Computed values

| Crystal | Symmetry | System | Functional | Remark | Result |
|---|---|---|---|---|---|
| CoSi | P213 | free-standing 0.66 nm thick (100) film, 12 atomic layers, both faces Co/Si-terminated and cut 0.87 Å above the next Co/Si layer, with 5.2 F atoms/nm² adsorbed in an ordered layer on the top face | r²SCAN | magnetic here, unlike the bulk, perhaps spuriously; functionals differ widely on its moments | maximum atomic magnetic moment 0.85 μ_B; min. on-site moment μ_min (negative if antiparallel to μ_max) -0.69 μ_B; summed site magnetic moments Σm_i per 13-atom cell 1.65 μ_B |
| osmium | P63/mmc | freestanding 0.95-nm-diameter nanowire oriented along the [10-10] direction, 24-atom repeat unit | PBEsol on rescaled r2SCAN geometries | functionals differ widely on its moments | maximum atomic magnetic moment 0.07 μ_B; min. on-site moment μ_min (negative if antiparallel to μ_max) 0.00 μ_B; summed site magnetic moments Σm_i per 24-atom cell 0.52 μ_B |
| cobalt | P63/mmc | freestanding 0.98-nm-diameter nanowire oriented along the [2-1-10] direction, 18-atom repeat unit | GGA-PBEsol | a lower magnetic state may have been missed | maximum atomic magnetic moment 1.78 μ_B; min. on-site moment μ_min (negative if antiparallel to μ_max) 1.50 μ_B; summed site magnetic moments Σm_i per 18-atom cell 30.35 μ_B |
| rhodium metal | Fm-3m | freestanding 0.64-nm-diameter nanowire oriented along the [100] direction, 9-atom repeat unit | RPBE on rescaled r2SCAN geometries | functionals differ widely on its moments | maximum atomic magnetic moment 0.68 μ_B; min. on-site moment μ_min (negative if antiparallel to μ_max) 0.41 μ_B; summed site magnetic moments Σm_i per 9-atom cell 4.83 μ_B |
| ruthenium | P63/mmc | freestanding 0.27-nm-thick (11-20)-oriented thin film, 2 ML thick | RPBE on rescaled r2SCAN geometries | functionals differ widely on its moments | maximum atomic magnetic moment 0.19 μ_B; summed site magnetic moments Σm_i per 4-atom cell 0.76 μ_B |
| niobium | Im-3m | freestanding 0.99-nm-diameter nanowire oriented along the [111] direction, 12-atom repeat unit | r²SCAN | the relaxation wasn't fully converged; magnetic here, unlike the bulk, perhaps spuriously; functionals differ widely on its moments | maximum atomic magnetic moment 0.29 μ_B; min. on-site moment μ_min (negative if antiparallel to μ_max) -0.08 μ_B; summed site magnetic moments Σm_i per 12-atom cell 1.41 μ_B |